First-principles data

At the GFN1-xTB (tight binding) level, Ga$_2$AlAs$_3$ in Cm shows a ΔE relative to the Cm ordered structure (50% unlike pairs) of 6.871 meV atom⁻¹. According to MACE-MPA-0+D3(BJ) (machine-learned potential), MgZn$_2$O$_3$ in Cm (Cm site ordering, fraction of unlike pairs = 44%) has a ΔE relative to the Cm ordered structure (50% unlike pairs) of 0.545 meV atom⁻¹. According to optB88-vdW, ordered Ga$_{0.5}$Al$_{0.5}$N in Cm (Cm site ordering, fraction of unlike pairs = 56%) (remark: doubtful: it includes the strain energy of another functional's geometry) has a ΔE relative to the Cm ordered structure (50% unlike pairs) of -1.408 meV atom⁻¹.